First-principles data

Sr6Al4AsP7 [P1]
functional: HISS
remark: doubtful: it includes the strain energy of another functional's geometry
formation energy referenced to the C2/c phases of Sr3Al2P4 and Sr3Al2As4: -3.164 meV per atom